First-principles data

Compound & Space group & Case & Theory & Remark & Result & lab value \\
\hline
CNbTi & P4/nmm & - & mBEEF & - & electronic density of states near the Fermi level (within about 0.2 eV) 0.577 states/eV per atom & - \\
HfIrRh2 & P4/mmm & - & hybrid DFT (HSE06) & - & electronic density of states near the Fermi level (within about 0.2 eV) 0.518 states/eV per atom; average v_F 6.350 10⁵ m/s & - \\
RbSi & P3m1 & - & DFT (LDA) & - & electronic density of states near the Fermi level (within about 0.2 eV) 0.402 states/eV per atom & - \\
N2Nb4SSn & P-6m2 & using the Nb4B2SnS cell parameters & HSE12+SOC & - & electronic density of states near the Fermi level (within about 0.2 eV) 0.558 states/eV per atom & - \\
Cu2RuTi & P4/mmm & - & DFT-PBEsol & - & electronic density of states near the Fermi level (within about 0.2 eV) 0.271 states/eV per atom; average v_F 3.068 10⁵ m/s; polycrystalline shear modulus in the Voigt-Reuss-Hill approximation 86.24 GPa; aggregate Young's modulus Y (VRH) 226.3 GPa; C11 273.1 GPa; C12 201.6 GPa & - \\
Mg6LaHf & P4/mmm & - & BLYP & - & electronic density of states near the Fermi level (within about 0.2 eV) 0.545 states/eV per atom & - \\
ZrTiTe4 & C2/m & at 3 GPa & r²SCAN+D3(BJ) & - & electronic density of states near the Fermi level (within about 0.2 eV) 0.327 states/eV per atom & - \\
Ni5Pt & P-6m2 & using the CoNi5 cell parameters & AM05+SOC & - & electronic density of states near the Fermi level (within about 0.2 eV) 1.814 states/eV per atom; maximum site-projected spin moment 0.647 μ_B; largest single-atom μ_orb (magnitude) 0.048 μ_B & - \\
CNTi2 & P6_3/mmc & - & DFT-PBEsol & - & electronic density of states near the Fermi level (within about 0.2 eV) 0.395 states/eV per atom & - \\
PbSi3Sn4 & R3m & - & BEEF-vdW & - & electronic density of states near the Fermi level (within about 0.2 eV) 0.141 states/eV per atom & - \\
Al2InNP2 & Cm & - & DFT-PBEsol & - & electronic density of states near the Fermi level (within about 0.2 eV) 0.024 states/eV per atom; polycrystalline shear modulus in the Voigt-Reuss-Hill approximation 48.73 GPa; aggregate Young's modulus Y (VRH) 125.7 GPa; VRH Poisson's ratio 0.289; empirically estimated Vickers hardness 7.358 GPa; longitudinal wave speed c_L in a polycrystal 6.586 km s⁻¹ & - \\
ZrRh2Cu & P4/mmm & - & DFT-PBEsol & - & electronic density of states near the Fermi level (within about 0.2 eV) 0.859 states/eV per atom; average v_F 2.988 10⁵ m/s; polycrystalline shear modulus in the Voigt-Reuss-Hill approximation 90.49 GPa; aggregate Young's modulus Y (VRH) 237.0 GPa; C11 293.4 GPa; C12 150.7 GPa & - \\
4H-Ag & P63/mmc & +2.4% uniaxial strain along [11-20] & HISS & - & electronic density of states near the Fermi level (within about 0.2 eV) 0.230 states/eV per atom; average v_F 15.35 10⁵ m/s; E_strain 2.002 meV/atom; uniaxial stress (+ tensile, − compressive) 1.231 GPa & - \\
GaAlNSb & P3m1 & - & hybrid DFT (HSE06) & - & electronic density of states near the Fermi level (within about 0.2 eV) 0.195 states/eV per atom & - \\
CoPtSi4 & P4/mmm & at 9 GPa & WC & - & electronic density of states near the Fermi level (within about 0.2 eV) 0.204 states/eV per atom & - \\
LiTa2 & P2_1/m & using the Ta2Cu cell parameters & rev-vdW-DF2 & - & electronic density of states near the Fermi level (within about 0.2 eV) 1.044 states/eV per atom & - \\
SiSn & R-3m & +0.5% uniaxial strain along [0001] & LAK & - & electronic density of states near the Fermi level (within about 0.2 eV) 0.160 states/eV per atom; average v_F 4.437 10⁵ m/s & - \\
C4HfTa3 & Pmmm & - & WC & - & electronic density of states near the Fermi level (within about 0.2 eV) 0.314 states/eV per atom & - \\
D03-ordered AlFe3 & - & - & TM & - & electronic density of states near the Fermi level (within about 0.2 eV) 0.874 states/eV per atom; average v_F 2.576 10⁵ m/s; spin polarization ratio near the Fermi energy -50.17 %; maximum site-projected spin moment 2.339 μ_B & ordered moment 2.14 μB (for Fe, Fe I site) \\
S2Sc3 & R-3m & sheared by +2.25% between the [11-20] and [0001] axes & hybrid DFT (HSE06) & - & electronic density of states near the Fermi level (within about 0.2 eV) 0.571 states/eV per atom; E_strain 1.855 meV/atom; tangential stress 1.354 GPa & - \\
Al3As3Bi2In2 & R3m & - & rSCAN & - & electronic density of states near the Fermi level (within about 0.2 eV) 0.090 states/eV per atom & - \\
ordered YTe0.5Se0.5 & R3m & +1.5% strain along the [11-20] axis, no transverse cell relaxation & BEEF-vdW & - & electronic density of states near the Fermi level (within about 0.2 eV) 0.218 states/eV per atom; E_strain 1.878 meV/atom; uniaxial stress (+ tensile, − compressive) 1.511 GPa & - \\
NbSbW2 & P4_2/mmc & using the Ta2NbSb cell parameters & optB88-vdW & - & electronic density of states near the Fermi level (within about 0.2 eV) 0.604 states/eV per atom & - \\
Rh3Ti2Y & P4/mmm & - & HISS+SOC & doubtful & electronic density of states near the Fermi level (within about 0.2 eV) 0.218 states/eV per atom & - \\